According to r2SCAN+U+rVV10, KMn$_5$Br$_{12}$ (C2/m) has a ⟨q$_{Bader}$⟩(K) of 0.82 e, a ⟨q$_{Bader}$⟩(Mn) of 1.36 e and a ⟨q$_{Bader}$⟩(Br) of -0.64 e.

According to r2SCAN meta-GGA, La$_2$In$_3$Al$_2$ (C2/m) has a ⟨q$_{Bader}$⟩(La) of 1.29 e, a ⟨q$_{Bader}$⟩(In) of -0.73 e and a ⟨q$_{Bader}$⟩(Al) of -0.19 e.

According to r2SCAN+rVV10, C$_6$H$_2$Ag$_2$N$_2$O$_4$ (P4$_3$) has a ⟨q$_{Bader}$⟩(Ag) of 0.69 e, a ⟨q$_{Bader}$⟩(C) of 0.97 e, a ⟨q$_{Bader}$⟩(O) of -1.23 e, a ⟨q$_{Bader}$⟩(N) of -1.28 e and a ⟨q$_{Bader}$⟩(H) of 0.15 e.

According to r2SCAN+rVV10, ordered Rb$_{0.5}$Na$_{0.5}$AlBr$_4$ (R$\bar{3}$) has a ⟨q$_{Bader}$⟩(Rb) of 0.89 e, a ⟨q$_{Bader}$⟩(Na) of 0.88 e, a ⟨q$_{Bader}$⟩(Al) of 2.36 e and a ⟨q$_{Bader}$⟩(Br) of -0.81 e.

According to r2SCAN meta-GGA, Ba$_2$MgPt$_2$ (Immm) has a ⟨q$_{Bader}$⟩(Ba) of 1.14 e, a ⟨q$_{Bader}$⟩(Mg) of 1.29 e and a ⟨q$_{Bader}$⟩(Pt) of -1.78 e.

At the r2SCAN meta-GGA level, Mg$_7$Au$_2$Ga (P3m1) shows a ⟨q$_{Bader}$⟩(Mg) of 1.47 e, a ⟨q$_{Bader}$⟩(Au) of -3.54 e and a ⟨q$_{Bader}$⟩(Ga) of -3.20 e.

According to r2SCAN meta-GGA, IrCu$_2$Al$_4$ (Cmmm) has a ⟨q$_{Bader}$⟩(Ir) of -4.20 e, a ⟨q$_{Bader}$⟩(Cu) of -1.56 e and a ⟨q$_{Bader}$⟩(Al) of 1.83 e.

At the r2SCAN+rVV10 level, Sr2AuAs (Fm-3m) shows a ⟨q$_{Bader}$⟩(Sr) of 1.40 e, a ⟨q$_{Bader}$⟩(Au) of -1.12 e and a ⟨q$_{Bader}$⟩(As) of -1.68 e.

According to r2SCAN+rVV10, Na$_2$Sr$_3$Br$_8$ (C2/m) has a ⟨q$_{Bader}$⟩(Na) of 0.88 e, a ⟨q$_{Bader}$⟩(Sr) of 1.58 e and a ⟨q$_{Bader}$⟩(Br) of -0.81 e.

At the r2SCAN meta-GGA level, Na3Sc3SnO8 (R-3m) shows a ⟨q$_{Bader}$⟩(Na) of 0.87 e, a ⟨q$_{Bader}$⟩(Sc) of 2.08 e, a ⟨q$_{Bader}$⟩(Sn) of 2.47 e and a ⟨q$_{Bader}$⟩(O) of -1.41 e.

At the r2SCAN meta-GGA level, Cu3TaSe3S (R3m) shows a ⟨q$_{Bader}$⟩(Cu) of 0.39 e, a ⟨q$_{Bader}$⟩(Ta) of 1.72 e, a ⟨q$_{Bader}$⟩(Se) of -0.68 e and a ⟨q$_{Bader}$⟩(S) of -0.84 e.

At the r2SCAN meta-GGA level, YHfFe$_{10}$ (Pmmm) shows a ⟨q$_{Bader}$⟩(Y) of 1.65 e, a ⟨q$_{Bader}$⟩(Hf) of 1.61 e and a ⟨q$_{Bader}$⟩(Fe) of -0.33 e.